| Compound | Space group | Case | Method | Remark | Energy of formation [eV] |
|---|---|---|---|---|---|
| Mg8YAg4 | C2/m, monoclinic | neutral V_Ag, 26-atom host supercell, chemical potentials taken from the elemental phases | DFT-r2SCAN | - | 1.37 |
| SnGe8Si3 | Pm, monoclinic | neutral V_Ge (site 5 of 8), 24-atom host supercell, chemical potentials taken from the elemental phases | PET-MAD-S 1.6 (machine-learned potential) | doubtful: a label or description may not fit the structure that was computed | 1.68 |
| Ta2MoSe4Te2 | P3m1, trigonal | neutral V_Se (site 1 of 4), 36-atom host supercell, chemical potentials taken from the elemental phases | r2SCAN+rVV10 | doubtful: the cells may differ in a second way, such as a distortion that only some of them made, so their differences needn't come from the stated change | 2.52 |
| ScAgSe2 | P-42_1m, tetragonal | neutral V_Sc, 32-atom host supercell, chemical potentials taken from the elemental phases | PET-OMat-S (machine-learned potential) | - | 5.18 |
| Pb3SnSe2Te2 | R3m, rhombohedral | neutral V_Te (next to 6 Pb), 32-atom host supercell, chemical potentials taken from the elemental phases | DFT-r2SCAN | - | 2.27 |
| Ta3Ti2VC6 | P-1, triclinic | neutral N_i, 24-atom host supercell, chemical potentials taken from the elemental phases | MACE-MPA-0 (machine-learned potential) | - | 3.04 |
| Sr2La4Sn3O2 | I4/mmm | neutral Sr vacancy, 33-atom cell, from the pure elements | PET-OMAD-S+D3(BJ) (machine-learned potential) | - | 3.52 |
| MoGaO4 | I4_1md, tetragonal | neutral Ga_Mo, 36-atom host supercell, chemical potentials taken from the elemental phases | DFT-HSE06 | doubtful: it includes the strain energy of another functional's geometry | 1.62 |
| CrSb3S8 | R-3m, rhombohedral | neutral F_i, 24-atom host supercell, chemical potentials taken from the elemental phases | r2SCAN+rVV10 | doubtful: it includes the strain energy of another functional's geometry | -0.97 |
| Ca2Rh4InGa3 | P-4m2 | neutral In-on-Rh antisite (site 1 of 3), 30-atom cell, from the pure elements | N12 | doubtful: it includes the strain energy of another functional's geometry | 1.57 |
| Nb5Ru | P4/mmm | neutral Nb vacancy (site 3 of 3), 24-atom cell, Nb-rich | vdW-DF3-opt2 | - | 3.17 |
| MgSc2MoO6 | R3 | neutral Sc interstitial, 40-atom cell, from the pure elements | DFT-PBEsol | - | -1.17 |
| Ti8CN4 | R-3m, rhombohedral | neutral V_N (site 1 of 2), 26-atom host supercell, chemical potentials taken from the elemental phases | DFT-r2SCAN | - | 4.20 |
| Sc3TiN4 | Cmmm, orthorhombic | neutral V_N (next to 4 Sc and 2 Ti), 32-atom host supercell, chemical potentials taken from the elemental phases | PET-OMat-S (machine-learned potential) | - | 3.66 |
| Y3Ir2In4 | P-6, hexagonal | neutral H_i, 27-atom host supercell, chemical potentials taken from the elemental phases | r2SCAN+SOC | - | -0.44 |
| InGa5P2As4 | Pmm2 | neutral As vacancy (site 4 of 4), 24-atom cell, from the pure elements | DFT-PBEsol | - | 2.27 |